Computed values

We ran MS2 on CdZnTe2 (P3m1, No. 156) and found that its computed band gap is 1.02 eV.
When Co4AgIr (P4/mmm, No. 123) is calculated with WC (remark: doubtful: it includes the strain energy of another functional's geometry), the formation energy is 0.20 eV/atom.